First-principles data

According to DFT-r2SCAN, EuPb (No. 123) has a reflectivity at 450 nm of 46 %, a reflectivity at 550 nm of 54 %, a reflectivity at 633 nm of 56 % and a reflectivity at 650 nm of 55 %. According to r2SCAN+rVV10, Sc6SnSb5 (C2/m) has a reflectivity at 450 nm of 43 %, a reflectivity at 550 nm of 42 %, a reflectivity at 633 nm of 43 % and a reflectivity at 650 nm of 43 %. According to DFT-r2SCAN, Zr2N (No. 141) has a reflectivity at 450 nm of 49 %, a reflectivity at 550 nm of 51 %, a reflectivity at 633 nm of 54 % and a reflectivity at 650 nm of 55 %. According to DFT-r2SCAN, Pd5SnSe (No. 123) has a reflectivity at 450 nm of 55 %, a reflectivity at 550 nm of 56 %, a reflectivity at 633 nm of 61 % and a reflectivity at 650 nm of 61 %. According to DFT-r2SCAN, AcAsO (Cmcm) has a reflectivity at 450 nm of 24 %, a reflectivity at 550 nm of 14 %, a reflectivity at 633 nm of 33 % and a reflectivity at 650 nm of 35 %. According to DFT-r2SCAN, HfWZn4 (No. 216) has a reflectivity at 450 nm of 47 %, a reflectivity at 550 nm of 47 %, a reflectivity at 633 nm of 47 % and a reflectivity at 650 nm of 46 %. At the DFT-r2SCAN level, Ca2LaSi6 (No. 191) shows a reflectivity at 450 nm of 42 %, a reflectivity at 550 nm of 58 %, a reflectivity at 633 nm of 70 % and a reflectivity at 650 nm of 71 %. At the DFT-r2SCAN level, Ru2MoAl (No. 123) shows a reflectivity at 450 nm of 55 %, a reflectivity at 550 nm of 56 %, a reflectivity at 633 nm of 57 % and a reflectivity at 650 nm of 57 %. At the DFT-r2SCAN level, Ba2Pd5Pt5 (No. 47) shows a reflectivity at 450 nm of 60 %, a reflectivity at 550 nm of 59 %, a reflectivity at 633 nm of 60 % and a reflectivity at 650 nm of 61 %. At the r2SCAN+rVV10 level, La4As3 (I-43d) shows a reflectivity at 450 nm of 33 %, a reflectivity at 550 nm of 27 %, a reflectivity at 633 nm of 32 % and a reflectivity at 650 nm of 33 %. According to DFT-r2SCAN, LaCoC2 (Amm2) has a reflectivity at 450 nm of 42 %, a reflectivity at 550 nm of 42 %, a reflectivity at 633 nm of 40 % and a reflectivity at 650 nm of 39 %. According to DFT-r2SCAN, ScIn2 (No. 62) has a reflectivity at 450 nm of 54 %, a reflectivity at 550 nm of 56 %, a reflectivity at 633 nm of 56 % and a reflectivity at 650 nm of 56 %.